Calculated properties

DFT-r2SCAN predicts that Si_Pd in a-Pd₈₀Si₂₀ (averaged over the different sites) (remark: this method missed its lab check; a learned potential made the glass; some hops differ from the host atom's; only 2 sites gave a value; sites were chosen for an easy hop of the host's atom) has a Q − Q_self for the vacancy hop, with Pd as the self-diffusing atom (barrier difference less binding) of -0.37 eV.